the reaction Al(CH3CH(CH2)CH3)(dmap)* → Al(dmap)* + CH3CH(CH2)CH3* on Al/Ni-terminated NiAl(110) (dmap: 1-dimethylamino-2-propoxide) was studied in optB88-vdW//rev-vdW-DF2 (remark: the same calculation in rev-vdW-DF2 missed its lab check), where its intrinsic activation energy of the surface step, from the adsorbed reactant equals 1.11 eV.

Within harmonic transition-state theory on optB88-vdW//rev-vdW-DF2, the reaction Sc(CH3)Cp2* → ScCp2* + CH3* on Al/Sc-terminated Al3Sc(111) (remark: the same calculation in rev-vdW-DF2 missed its lab check on barriers; the barrier may be far too high, as the path may not begin at the reactant's lowest pose; the saddle is mainly another motion than the bond's breaking) is found to have a log10 k_fwd (s⁻¹) at 200 °C of 5.7, a log10 k_fwd (s⁻¹) at 300 °C of 7.0, a log10 k_fwd (s⁻¹) at 400 °C of 7.9 and a lg(k_rev/s⁻¹) at 300 °C, site-normalised, unit coverages of 5.0.

Within r2SCAN+rVV10, the reaction O-H* + Si(OH)(OtBu)3 → O-Si(OH)(OtBu)2* + tBuOH (Si(OH)(OtBu)3 = tris(tert-butoxy)(hydroxy)silane) on methylated amorphous SiO₂ with 2.8 × 10¹⁴ Si-CH₃/cm² and 1.4 × 10¹⁴ OH/cm² (SiOCH model) (simulation cell cross-section 1.45 nm²) (remark: not checked against measurements; one patch of a glass that a learned potential made; the slab may have a lower form) is found to have a ΔE, separated reactants → adsorbed products of -1.12 eV, an energy of the separated products relative to the separated reactants of -0.55 eV, an overall reaction energy, separated reactants to separated products (annealed surface) of -0.70 eV and a by-product desorption energy of 0.57 eV.

Within r2SCAN on HSE06 geometries, a gallium–phosphorus divacancy (V_Ga–V_P) in zincblende GaP [F-43m, cubic] (charge -3, spin 1/2, about Cs symmetry, nucleus: Ga with 4 P at 2.35 to 2.37 Å, 3.98 Å from the atom with the most spin) (remark: the isotropic part lacks core polarization; in a test radical the isotropic part was over 25% off the all-electron value) is found to have an isotropic hyperfine parameter a(⁶⁹Ga) of 128 MHz and a ⁶⁹Ga anisotropic hyperfine parameter b (A∥ = a + 2b) of 5.71 MHz.

A surface Hf atom (bonded to 6 O, and to O of the adsorbate; 2.0 Å below the adsorbate-free surface's top heavy atom) beside intact adsorbed acetone on (-111)-oriented monoclinic HfO₂ after surface hydroxylation (2.3 × 10¹⁴ terminal and 2.3 × 10¹⁴ bridging OH groups/cm²) (0.76 nm⁻² coverage) was studied in HSE06 ΔSCF on r2SCAN+rVV10 geometries (remark: its lab check passed, but had no case like this; a bond of the surface opens; less sure for a transition metal in a compound), where its Hf 4f7/2 core-level shift with respect to the substrate line equals -0.01 eV.

MoO2Cl2 adsorbed on a full inhibitor layer of aniline (bound by aniline + OH* → C6H6N* + H2O; 3.9 per nm²), less one molecule per cell, on a-Ta₂O₅ slab with 4.7 surface OH per nm² (simulation cell cross-section 1.27 nm²) was studied in r2SCAN+rVV10 (remark: not checked against measurements; one patch of a glass that a learned potential made; the slab has a lower form), where its energy change on adsorption of the intact molecule (negative if bound) equals -0.65 eV.

Bi adatom on free-standing 1L 1H-TaS₂ with one V_Ta point defect (at the transition state for crossing the sheet) was studied in rev-vdW-DF2, where its out-of-plane distance from the center plane of the sheet equals 1.47 Å, its QB(Bi) equals 1.14 e, its m_Hirshfeld(Bi) equals 0.00 Bohr magnetons, its total magnetic moment equals 0 Bohr magnetons, its nearest-neighbour Bi–S distance equals 2.57 Å and its E_def(sheet) equals 1.77 eV.

An O atom (bonded to 1 In and 2 Zn; 3.82 Å from the defect) at interstitial H (charge +1; as a hydroxyl; nearest metals Zn at 2.5 Å, Zn at 2.6 Å, Zn at 2.6 Å, In at 2.7 Å and In at 3.2 Å) in underdense amorphous InGaZnO₄ of density 5.24 g/cm³ was studied in DFT-r2SCAN (remark: such values missed their lab check; a learned potential made the glass; includes a lasting rearrangement of the glass), where its C_Q(¹⁷O) equals 4.94 MHz and its ηQ equals 0.29.

a single gas-phase pair of neutral Zn and Lu atoms (lowest state found, E(AB) − E(A) − E(B)) was studied in scalar-relativistic Hartree-Fock (remark: not checked against measurements), where its interaction energy ΔE_int at 0.35 Å equals 7563.9 eV, its interaction energy ΔE_int at 0.4 Å equals 5076.9 eV, its interaction energy ΔE_int at 0.45 Å equals 3534.9 eV, its interaction energy ΔE_int at 0.5 Å equals 2531.1 eV, its interaction energy ΔE_int at 0.6 Å equals 1358.3 eV and its interaction energy ΔE_int at 0.7 Å equals 739.1 eV.

Within CCSD(T)//ωB97X-D3(BJ), e + TiClBr₂ → Br + TiClBr+ + 2e (dissociative ionization, gas phase) (remark: not checked against measurements) is found to have a reaction threshold energy from thermochemistry at 0 K of 11.89 eV.

gaseous TeO2Br (name: bromodioxotellurium) was studied in ωB97M-V without VV10//ωB97X-D3(BJ) (remark: not checked against measurements), where its mean electronic polarisability at zero frequency equals 11.4 Å^3.

Vanadium (V, which isn't a vacancy) on Al's site in zinc-blende AlAs [F-43m] (in the growth that favours it most, with chemical potentials relative to the elements of -1.33 eV for V and -1.25 eV for Al) was studied in r2SCAN with HSE06 band edges (remark: the defect may not keep this charge in a larger cell; not checked against measurements), where its charge-state +2 formation energy (EF at the VB maximum) equals 1.33 eV.

Within HSE06 ΔSCF on r2SCAN+rVV10 geometries, an N atom (in C11H24HfN3; bonded to H, 2 C and Hf) of reacted HfCp(NMe2)3 (turned into C11H24HfN3 (with H from the slab, on O)) on hydroxylated anatase TiO₂(001) surface (4.7 terminal OH/nm²) (0.78 nm⁻² coverage) (remark: its lab check passed, but had no case like this; the real surface's full reconstruction is left out; other products may be lower) is found to have an EB(N 1s) (adsorbate-free surface E_vac = 0, calibrated to one experimental line) of 405.14 eV.

Gd-doped polar orthorhombic Hf₀.₅Zr₀.₅O₂ (Pca2₁) with Gd on 6.25% of cation sites and charge-compensating vacancies on 1.56% of O sites (lattice-matched to the polar phase's (111) plane under -2% biaxial strain, own minimum-energy orientation, cation disorder from a single Hf₁₅Zr₁₅Gd₂O₆₃ SQS) was studied in r2SCAN+rVV10, where its CN_eff(O) equals 3.4 and its average bond length lav of O equals 2.127 Å.

initially bare Al(100), after adsorbing 25.1 O per nm² (1.27 nm² cell) was studied in r2SCAN+rVV10 (remark: a rebuilt layer, which a real surface needn't reach), where its average Bader charge of added O bonded to 3 Al, at least one of which lies more than 0.6 Å above it equals -1.78 e and its avg. O-Al bond length (added O bonded to 3 Al, ≥1 of them over 0.6 Å above it) equals 1.797 Å.

TiI₄ on unpassivated, bare W(110) (molecularly adsorbed at 0.88 per nm²) was studied in r2SCAN+rVV10 (remark: partly dissociated, with a bond stretched by over 18%; at best metastable, as a reacted form is lower in r2SCAN+rVV10), where its d_min(Ti_ads-W_surf) equals 2.56 Å, its d_min(I_ads-W_surf) equals 2.83 Å and its largest adsorption-induced change in I-Ti bond length equals 0.484 Å.